Simulation summary

* Pd host with Os solute at T = 500 K: r2SCAN ΔG_seg (bulk → GB) -0.331 eV, solute segregation energy at the strongest trapping site -0.624 eV, lattice volume expansion per solute atom -1.881 Å^3
* film of cobalt disilicide on silicon (110), with Zn segregated at the interface: r²SCAN with HSE06 band edges (remark: this method failed its lab check) Ec − EF at the interface 0.38 eV, EF − Ev at the interface 0.73 eV
* tin selenide (100) (Pnma) with a hexagonal NbAu2 (10-10) overlayer: r²SCAN+rVV10 with HSE06 band edges (remark: this method failed a lab check: a barrier's change between two metals on one substrate) Ec − EF at the interface -0.17 eV, EF − Ev at the interface 1.15 eV
* a-Ta0.6Ge0.4O2.3/germanium interface: dielectric-dependent PBE0 (remark: a learned potential made the glass; this method failed its lab check) calculated energy gap of the insulator 6.258 eV
* Tc3Mo on amorphous Al2O3: r2SCAN (remark: a learned potential made the glass) vacuum work function of the electrode cleaved from the insulator 4.109 eV, work per unit area to separate the interface without relaxation 2.231 J m-2
* film of tungsten mononitride on 3C-SiC (110): r²SCAN with HSE06 band edges (remark: this method failed its lab check) Ec − EF at the interface 0.24 eV, EF − Ev at the interface 1.98 eV; vs experiment: WN on SiC (4H): Schottky barrier for electrons 0.91 eV (n-type, before anneal)
* orthorhombic barium germanate (001) on a rhombohedral bismuth telluride (0001) substrate: r²SCAN+rVV10 work of separation W_sep 0.27 J m-2, shortest film–substrate distance 3.20 Å, interface dipole potential -0.26 eV
* Fd-3m TiW(110) [bcc (110)] on Pm-3m YZn(110): r²SCAN+rVV10 work of separation W_sep 3.13 J m-2, shortest film–substrate distance 2.74 Å, work function difference (film minus the substrate) 0.99 eV